Computed values

1. Zr2Co2Pd in P4/mbm, no. 127: DFT (r2SCAN) Zr 4d projected DOS at the Fermi level (states/eV per Zr atom) 0.69, Co 3d projected DOS at the Fermi level (states/eV per Co atom) 0.40, Pd 4d projected DOS at the Fermi level (states/eV per Pd atom) 0.14
2. PdSnF6 in P-31c, no. 163: DFT (r2SCAN) computed min. direct gap 2.44 eV, computed band gap including spin-orbit coupling 2.34 eV
3. CaSc2Pd9 in R-3m, no. 166: DFT (r2SCAN) average net Bader charge per Ca atom 1.45 e, average net Bader charge per Sc atom 1.68 e, average net Bader charge per Pd atom -0.53 e
4. Mg2Ni3Sn in P6_3/mmc, no. 194: DFT (r2SCAN) bulk elastic modulus 118 GPa